DFT results

DFT-PBE gives KLaTi2O6 in Amm2 (+2% uniaxial strain along [001]) a total energy per atom referenced to zero strain of 2.031 meV per atom and a uniaxial stress (tension positive) of 2.853 GPa.
DFT-PBE gives S5TaV in I4mm, #107 (1 GPa) a dilatation ΔV/V of -1.896 %.
DFT (r2SCAN) predicts that HfO8Ti2V in Pmmm, #47 (uniaxially strained by +2% along [001]) has a magnetization M of 0.1 μ_B/atom.
DFT-PBEsol predicts that AgAu5 in P2/m, #10 (biaxially strained by -1.2% in the (001) plane) has a volume of 17 A^3/atom.
EAM (force field) predicts that Al3Co in P4/mmm, #123 (uniaxially strained by +2.4% along [100]) has a total energy per atom referenced to zero strain of 2.682 meV per atom and a uniaxial stress (tension positive) of 2.292 GPa.
DFT-PBE gives MnNbO4 in Cmmm, #65 (remark: not the ground state) a maximum spin magnetic moment on a single atom of 3.371 μ_B.
r2SCAN+rVV10 predicts that LiNbS3 in R3c, #161 has a computed electronic band gap of 1.1 eV.
HSEsol predicts that an ultrathin sheet of AgBiCl4 (cell parameters taken from NaBiCl4) has an ionization energy of 7.3 eV.
GFN1-xTB (tight binding) predicts that Ga4NPAs2 in Aem2 has a total-energy difference E − E(ordered I-4) of 3.013 meV per atom.
DFT-PBE gives PbPd2V in Fm-3m, #225 (remark: not the ground state; doubtful) a formation enthalpy of 0.0 eV atom⁻¹.
r2SCAN+rVV10 predicts that Ag4Au3In5 in Cm, #8 has a density of states within about 0.4 eV of the Fermi energy of 0.277 states/eV per atom.
DFT-PBEsol predicts that C15 Al2Ca has a formation enthalpy of -0.3 eV atom⁻¹. In experiments on it, the formation enthalpy is -100 kJ/mol.
DFT-PBEsol gives PSiSr in R3, #146 (cell parameters taken from SrSiAs) a mean NN distance of 2.649 Å and a ⟨d⟩ from the P site to its 3 NNs of 2.518 Å.
DFT (LDA) gives Cl5Re2Se4 in P1, #1 (remark: doubtful) an electron effective mass m* of 4.14 m_0.
DFT-PBEsol predicts that ordered In0.125Al0.875N in Cm, #8 has a volume of 11 A^3/atom.
DFT (r2SCAN) predicts that CrN3Sr2 in P-1, #2 (3 GPa) has a d_max from N to its first coordination shell of 1.873 Å and a dilatation ΔV/V of -2.910 %.